Simulation summary

formula & space group & method & density of states within about 0.4 eV of the Fermi level [states/eV per atom] \\
\hline
Ta3Co8Al & C2/m & SCAN & 0.554 \\